DFT results

Cs2TlInF6 (Fm-3m); PET-MAD-S 1.6 (machine-learned potential) (remark: doubtful: the cell and its end members may not have kept one structure); energy of mixing ΔE_mix (reference states: CsTlF3 and CsInF3, both in space group Fm-3m) -181.4 meV per atom